HSE06 run on As3 Au2 Ba3 Pt1 (No. 155) finished: bulk modulus K = 60 GPa
MACE-MPA-0 (machine-learned potential) run on Mg1 Pt1 Ti1 Zn1 (No. 216) finished: bulk modulus K = 121 GPa
SevenNet-l3i5 (machine-learned potential) run on C1 Ru1 Ti1 W1 (No. 187) finished: bulk modulus K = 270 GPa
PET-MAD-S 1.6 (machine-learned potential) run on As3 Ga4 In3 P4 (No. 160) finished: bulk modulus K = 66 GPa
PET-OMAD-S (machine-learned potential) run on In6P5As (Pmm2) finished: bulk modulus K = 63 GPa
PBEsol run on C3 Si2 Ti1 (No. 119) finished: bulk modulus K = 200 GPa
PBEsol run on Pt2 Si2 Ti1 Zr1 (No. 115) finished: bulk modulus K = 173 GPa
PET-MAD-S 1.6 (machine-learned potential) run on Ag3 K2 Rb1 Sb2 (No. 166) finished: bulk modulus K = 20 GPa
PBEsol run on Cu2 Ge1 Se1 Te2 (No. 36) finished: bulk modulus K = 61 GPa
HSE06 run on Al2 Ba1 Ca1 Hg2 (No. 164) finished: bulk modulus K = 44 GPa
rVV10 run on Al2 Br1 I1 (No. 12) finished: bulk modulus K = 17 GPa
PBEsol run on Ag1 Au1 Bi2 O4 (No. 12) finished: bulk modulus K = 65 GPa
PET-MAD-S 1.6 (machine-learned potential) run on Al1 C4 Ta1 Ti6 (No. 187) finished: bulk modulus K = 166 GPa
MACE-MPA-0 (machine-learned potential) run on Ti2HfMo2 (R-3m) finished: bulk modulus K = 150 GPa
Stillinger-Weber (force field) run on Cd2Hg2ZnTe5 (Cm) finished: bulk modulus K = 44 GPa
PBEsol run on LiAuPbTe2 (P2/c) finished: bulk modulus K = 28 GPa